Computed values

germanium in No. 96, W_Ge center (site 1 of 2), 1 out of 48 by GW (G0W0@r2SCAN) => theoretical widest DOS gap near the Fermi level E_F 0.451 eV, theoretical E_LUMO − E_HOMO 0.451 eV